Computed values

| Compound | Space group | Theory | Computed energy of the lowest unoccupied state relative to the highest occupied state [eV] |
|---|---|---|---|
| In3As2Sb | P3m1 | HSE | 0.128 |